Computed values

ωB97M-V/SMD//B3LYP-D4 predicts that the aqueous oxidation of the Si-Ge bond of Si(GeH3)(OH)2-GeH3 (a cluster model of SiGe) by H2O2 with NH3 (3 further explicit waters, etchant at 1 mol/L, its parts already together, multistep oxidation) (remark: this method missed its lab check) has an electronic energy of the reactant complex relative to the separated reactants of -50.9 kJ/mol, an electronic energy of the first transition state relative to the separated reactants (Si-O forms and H transfer) of -18.1 kJ/mol, an electronic energy of the intermediate relative to the separated reactants (adduct) of -50.0 kJ/mol, an electronic energy of the second transition state relative to the separated reactants (Ge-O forms, Si-Ge breaks, O-O breaks and H transfer) of -28.5 kJ/mol and an electronic energy of the product complex relative to the separated reactants of -519.9 kJ/mol. ωB97M-V//r2SCAN+rVV10 gives the reaction ScI* + F* + HI(g) → ScI2* + HF(g) at a top Sc atom (originally bonded to 6 F) on ScF3 (100) facet at its site of sixfold coordination (1.62 nm² cell) (remark: not checked against measurements) a reaction energy of the ligand's uptake of 0.10 eV. rev-vdW-DF2 gives the reaction SiI3CH2CHCH2* → CH2CHCH2* + SiI3* on Co/Si-terminated CoSi(100) (remark: this method missed its lab check; a lower path, on which other bonds change too, may exist) an activation barrier from the adsorbed reactant of 1.06 eV and an energy of the transition state relative to the gas-phase reactant of -1.34 eV. RPBE on r2SCAN geometries gives W-site Rh in amorphous W50Si20N30 (mean over sites) (remark: not checked against measurements; a learned potential made the glass; other atoms move most in some hops; some hops don't start from their lowest state; sites were chosen for an easy hop of the host's atom) a barrier to hop into a neighbouring W vacancy of 0.59 eV. scalar-relativistic r2SCAN gives a neutral He atom interacting with a neutral Y atom in vacuum (lowest electronic state found, the interaction energy over the bare nuclei's repulsion) (remark: not checked against measurements) a screening function (0.7 Å apart) of 0.0482, a screening function (0.8 Å apart) of 0.0360, a screening function (0.9 Å apart) of 0.0273, a screening function (1 Å apart) of 0.0207, a screening function (1.1 Å apart) of 0.0156 and a screening function (1.2 Å apart) of 0.0116. DFT-PBEsol gives polar orthorhombic HfO2 (space group Pca2_1) with 6.25% of the cations replaced by Y and 6.25% by Ta (stress-free, one quasi-random Hf28Y2Ta2O64 cell, lowest unconstrained path found for polarization reversal in 32 formula units) (remark: not checked against measurements) a switching barrier of 56.4 meV per formula unit. r2SCAN+rVV10 predicts that wurtzite AlN with Sb on 4.17% of the cation sites (stress-free, one quasi-random Al46Sb2N48 cell) has a density of 3.510 g/cm³, an effective polar phonon frequency (perpendicular to c) of 651 cm-1 and an effective polar phonon frequency (along c) of 549 cm-1. LDA + Landauer transport gives the Σ17 (410)[001] symmetric tilt grain boundary in CsCl-type RuAl (remark: the same calculation in r2SCAN missed its lab check on pure metals' clean boundaries; a lower structure may exist; its magnetic state is unsure) a specific resistance of one spin channel alone (spin up) of 1.99 fΩ m² and a specific resistance of one spin channel alone (spin down) of 2.02 fΩ m². DFT-r2SCAN predicts that the recoil ejection of Cl from the surface of α-cristobalite SiO2(101) with 4.9 single silanols per nm², then modified (added HCl: 0.6 per nm²) (kick along the outward normal to the Cl atom, which has 1 Cl-Si bond to the surface and lies 1.59 Å below the highest atom, 1.63 nm² cell at 0 K) (remark: not checked against measurements) has a frozen-atom removal energy (to take neutral Cl far away with every atom frozen) of 5.06 eV. ωB97M-V/SMD//B3LYP-D4 predicts that the first transition state in the aqueous cleavage of the Si-O bond of SiH(OH)2-OSiH3 (a cluster model of hydrogen silsesquioxane) by water (helped by H3PO4) (3 further explicit waters, etchant at 1 mol/L, associative path; at this point: Si-O forms) has a Si-O Wiberg bond order (bond to the leaving group) of 0.67, an intrinsic atomic orbital charge on the central Si of 1.66 e, an intrinsic atomic orbital charge on the leaving O of -1.03 e and a Si-O Wiberg bond order (forming bond) of 0.19. LAK on r2SCAN geometries predicts that an In atom (bonded to 6 O; 2.83 Å from the defect) at interstitial H (charge +1; as a hydroxyl; nearest metals Zn at 2.5 Å, In at 2.6 Å, Zn at 2.6 Å, In at 2.8 Å and In at 3.0 Å) in low-density amorphous InGaZnO4 (4.75 g/cm³) (remark: such values missed their lab check, which had only other elements; a learned potential made the glass) has a quadrupole coupling C_Q of ¹¹⁵In of 130 MHz. DFT-HSE06 gives Ir on Ge's site in diamond-cubic Ge (Fd-3m) (net spin 0 μB at charge +1 and 1 μB at charge 0) (remark: such values missed their lab check) an emission width at 0 K (hole capture at charge 0) of 0.08 eV. DFT-HSE06 predicts that O interstitial near the amorphous SiO2/amorphous InGaZnO4 interface (1.1 Å into the amorphous InGaZnO4 from interface 2, bonded to 3 In at charge +2, bonded to 1 Ga + 2 Zn at charge -2, Fermi level at the VBM of amorphous InGaZnO4, against O2 molecules) (remark: one site in one model; not checked against measurements) has a formation energy (charge -1) of 2.90 eV. HSE06-D3(BJ)//r2SCAN+rVV10 with a CCSD(T) cluster correction gives the etch step (*Ge)(*Si)SiF2 + HF(g) → (*Ge)SiF3 + *SiH (HF breaking the Si-Si back bond; once the site has reacted with 1 F2; Ge in place of one of the site's Si neighbours) on fluorine-passivated Si(100)-2×1 surface with one fluorine atom on each dimer atom (1.18 nm² cell) (remark: r2SCAN+rVV10 missed its lab check on barriers) an activation barrier (from the adsorbed state) of 1.74 eV, a transition-state energy (relative to the separated reactants) of 1.48 eV, a reverse barrier of 2.73 eV and an overall barrier (largest rise from any state to a later one) of 1.74 eV. LC-ωPBE-D3(BJ)/SMD//B3LYP-D4 gives the aqueous Ge(OH)3-H + HF2⁻ reaction (Ge-H bond broken) (3 further explicit waters, etchant at 1 mol/L, associative path) (remark: this method missed its lab check; ωB97M-V's barriers for Ge and SiGe are far above those from measured etch rates) a Gibbs energy barrier at 25 °C (largest rise from the reactants or any minimum reached first) of 121.6 kJ/mol and a log10 of the Eyring rate per bond in s⁻¹ (25 °C, 1 mol/L of etchant) of -8.5. PBEsol (partly with r2SCAN force constants) + T-matrix and Boltzmann transport gives Ta(Sn) in rutile stannic oxide (P4_2/mnm, No. 136) (charge +1, no free-carrier scattering, 1e20 defects/cm³) (remark: the same calculation in r2SCAN missed its lab check on dopants that give free carriers) a mean phonon-defect scattering rate from the mass change alone (1.5 THz) of 0.35 ns⁻¹, a mean phonon-defect scattering rate from the mass change alone (2 THz) of 1.7 ns⁻¹, a mean phonon-defect scattering rate from the mass change alone (3 THz) of 22 ns⁻¹, a mean phonon-defect scattering rate from the mass change alone (4 THz) of 13 ns⁻¹, a mean phonon-defect scattering rate from the mass change alone (6 THz) of 8.1 ns⁻¹ and a mean phonon-defect scattering rate from the mass change alone (8 THz) of 15 ns⁻¹. PBEsol ΔSCF on r2SCAN+rVV10 geometries gives a surface Hf atom (bonded to 6 O; 1.1 Å below the surface's top heavy atom; one of 4 alike) of clean m-HfO2(001) (remark: its lab check passed, but had no case like this; the surface is metastable, as it has a lower form; its calibration, in a metal, may not carry over; less sure for a transition metal in a compound) a core-level Hf 4f7/2 binding energy (from the vacuum level, calibrated to one measured line) of 21.64 eV. PBEsol (partly with r2SCAN force constants) + T-matrix and Boltzmann transport predicts that Fe(Ga) in wurtzite gallium(III) nitride (neutral, 5 unpaired electrons, averaged over directions) (remark: the same calculation in r2SCAN missed its lab check; leaves out scattering by the defect's spin or reorientation) has a lattice thermal conductivity at 300 K (1e17 defects/cm³) of 224 W/(m K), a lattice thermal conductivity at 300 K (1e18 defects/cm³) of 224 W/(m K), a lattice thermal conductivity at 300 K (1e19 defects/cm³) of 221 W/(m K), a lattice thermal conductivity at 300 K (1e20 defects/cm³) of 199 W/(m K) and a lattice thermal conductivity at 300 K (1e21 defects/cm³) of 118 W/(m K). RPBE predicts that O trapped at a vacancy in Co (Fm-3m) (ferromagnetic, O next to 5 Co) has a shortest O-Co distance of 1.92 Å and a distance of O from the nearest ideal Co site (a vacated one) of 1.56 Å. r2SCAN on HSE06 geometries predicts that the P(C)–N(C) center in 4H-silicon carbide (P6_3mc, No. 186) (4H polytype, charge +1, spin 1/2, on the hexagonal site of C and the hexagonal site of C, about C1 symmetry, nucleus: N with 4 Si at 1.88 to 1.90 Å, part of the defect, 1.88 Å from the atom with the most spin) (remark: sensitive to the k-mesh; in a test radical the isotropic part was over 25% off the all-electron value) has an isotropic ¹⁴N hyperfine coupling a of 53.0 MHz and an axial ¹⁴N hyperfine coupling b (A∥ = a + 2b) of 1.48 MHz. ωB97X-D3(BJ) predicts that gaseous Si(NCO)2⁻ (doublet, anion of: bis(isocyanato)silicon) has a Si-N distance (center to ligand) of 1.821 Å and a N-Si-N angle of 95 degrees. DFT-r2SCAN gives interstitial H in amorphous In-Zn-O with an In/Zn atomic ratio of 1/2 (charge +1, as a hydroxyl whose O is bonded to Zn at 1.99 Å, Zn at 2.00 Å, Zn at 2.15 Å, with the next O 1.75 Å from H) (remark: a learned potential made the glass; this method's wavenumbers just missed their lab check) a harmonic O-H stretch wavenumber of 3258 cm-1, a O-H bond length of 0.987 Å and a Bader charge of H of 0.60 e. DFT-PBEsol gives the jump of one matrix silicon atom into an adjacent vacant silicon site in palladium silicide (P-62m, No. 189) (3.5 Å jump with fractional vector 0, 0, 1, from the 1b Si site to an equivalent one) (remark: not checked against measurements; the crystal distorts easily, so it may depend on the cell; may depend on the cell's size; another atom leaves its site on the way) an energy barrier of 2.58 eV. DFT-r2SCAN gives interstitially incorporated Mo in amorphous Mo2C (relaxed from the largest voids, mean over sites) (remark: a learned potential made the glass) a Bader charge of Mo (at rest) of 0.61 e, a Bader volume of Mo (at rest) of 13.7 Å³, a magnetic moment of Mo (at rest) of 0.0 μB and a distance from Mo to its nearest atom (at rest) of 2.08 Å.